- Cu2AlS3 [Cc, No. 9]: r2SCAN magnetic moment per atom 0.00 μB/atom
- Ni5CuSbSe2 [I4mm, No. 107]: r2SCAN magnetic moment per atom 0.00 μB/atom
- NaLi3Hg2O4 [Pm, No. 6]: r2SCAN magnetic moment per atom 0.00 μB/atom
- BiRuO4 [Cmcm, No. 63]: HSE06 magnetic moment per atom 0.00 μB/atom
- Ca3RuCu2 [Pnma, No. 62]: r2SCAN magnetic moment per atom 0.00 μB/atom
- MoRu40Si39 [I4/m, No. 87]: r2SCAN (remark: the magnetic order is undecided) magnetic moment per atom 0.03 μB/atom
- RuSi2O6 [C2/c]: r2SCAN magnetic moment per atom 0.00 μB/atom
- ZnAl3O5 [P-1, No. 2]: r2SCAN magnetic moment per atom 0.00 μB/atom
- NbCrPt5 [P6/mmm]: r2SCAN magnetic moment per atom 0.00 μB/atom
- IrZn2Sb [Cmc21, No. 36]: r2SCAN+rVV10 magnetic moment per atom 0.00 μB/atom
- Ca4SiO2 [Amm2, No. 38]: r2SCAN magnetic moment per atom 0.00 μB/atom
- BaZrO2 [P4mm]: r2SCAN magnetic moment per atom 0.01 μB/atom
- magnesium metagermanate [P63/mmc, No. 194]: r2SCAN magnetic moment per atom 0.00 μB/atom
- CrF3 [P21/c]: r2SCAN+U magnetic moment per atom 0.00 μB/atom
- LaCrO3 [Pnma]: r2SCAN+U magnetic moment per atom 0.00 μB/atom
- Ti5Cu8Ga3 [Pmmm, No. 47]: r2SCAN (remark: the magnetic order is undecided) magnetic moment per atom 0.13 μB/atom
- Fe3InO6 [P-3m1, No. 164]: r2SCAN+rVV10 magnetic moment per atom 0.00 μB/atom
- Al3CrO6 [R32, No. 155]: r2SCAN+U magnetic moment per atom 0.00 μB/atom
- VBS3 [R-3, No. 148]: r2SCAN+rVV10 (remark: the magnetic order is undecided) magnetic moment per atom 0.00 μB/atom
- CaAlF5 [Cmcm]: r2SCAN magnetic moment per atom 0.00 μB/atom
- ZnGaBiSe [P3m1, No. 156]: r2SCAN+D4 magnetic moment per atom 0.00 μB/atom
- AgCrVO4 [P21/m, No. 11]: r2SCAN+U (remark: the magnetic order is undecided) magnetic moment per atom 0.00 μB/atom
- CrSnSeO4 [P21, No. 4]: r2SCAN+U+rVV10 (remark: the magnetic order is undecided) magnetic moment per atom 0.00 μB/atom
- Y2CuO4 [Cmce, No. 64]: HSE06 magnetic moment per atom 0.00 μB/atom
- InMo3N5 [C2/m, No. 12]: r2SCAN magnetic moment per atom 0.00 μB/atom
- In2Sb2S [R-3m, No. 166]: rev-vdW-DF2 magnetic moment per atom 0.00 μB/atom
- GdCuO2 [R-3m, No. 166]: r2SCAN magnetic moment per atom 0.00 μB/atom
- LuAl3O6 [Iba2, No. 45]: r2SCAN magnetic moment per atom 0.00 μB/atom
- Cu8Si [F-43m, No. 216]: r2SCAN magnetic moment per atom 0.00 μB/atom
- Ta2SiO7 [P2, No. 3]: r2SCAN+rVV10 magnetic moment per atom 0.00 μB/atom
- Sr2ThS4 [I-42d, No. 122]: r2SCAN+rVV10 magnetic moment per atom 0.00 μB/atom
- NiRhAl2 [P4/mmm, No. 123]: r2SCAN magnetic moment per atom 0.00 μB/atom